Task: estimate the r2SCAN result for Mo interstitial in hydrogenated amorphous silicon carbonitride (a-SiCN:H, 21 at.% H) (net charge 0, mean of the cells) (remark: the glass is a bond-switching model; the guest binds to a flaw of the glass in some cells).
Answer: Bader charge of Mo (at the start of migration) 0.91 e, net spin moment (at the start of migration) 1 μB, distance from Mo to its nearest atom (at the start of migration) 1.86 Å and strain energy of the glass (at the start of migration) 1.55 eV

Task: estimate the PBE0-D3(BJ)//ωB97X-D3(BJ) result for gaseous SbH2(OtBu) (name: (tert-butoxo)dihydridoantimony) (remark: not checked against measurements).
Answer: vertical ionization energy 9.18 eV, adiabatic electron affinity 0.16 eV and anion vertical detachment energy 1.61 eV